Calculated properties

When a neutral Zn vacancy (site 2 of 3) in Zn3AsCl3 (space group Pm) (28-atom cell) is calculated with SOGGA11-X, the calculated widest gap near the Fermi level is 3.662 eV and the calculated gap between filled and empty levels is 3.662 eV.

When the point defect Sr_Mo in MoAl5 (space group C2/c, #15) (on 1 of 6 sublattice sites) is calculated with LDA, the density of states within about 0.4 eV of the Fermi level is 0.316 states/eV per atom.